Computed values

According to r2SCAN+rVV10, the reaction Ta-N + HF → Ta-F + H-N of one molecule with one Ta-N bond in a-Ta3N5 (before exposure to the molecule, at a single typical 2.07 Å bond, target Ta 5-fold coordinated by N, leaving N 3-fold by Ta at 103° and 121° to the bond) (remark: a learned potential made the glass) has a Bader effective charge of the Ta being attacked of 2.52 e and a Bader charge on the leaving N atom of -1.53 e.

At the r2SCAN+rVV10 level, the reaction Ta-O + HF → Ta-F + H-O of one molecule with one Ta-O bond in a-Ta2O5 (transition state for one 2.06 Å Ta–O bond chosen for a low TS energy, attacked Ta bonded to 5 O, leaving O bonded to 2 Ta with a bond angle of 139°) (remark: a learned potential made the glass; the attacked bond doesn't fully break) shows a Bader effective charge of the Ta being attacked of 2.92 e, a Bader charge on the leaving O atom of -1.17 e, a q_Bader(F of the molecule) of -0.80 e and a Bader charge on the transferred H atom of 0.78 e.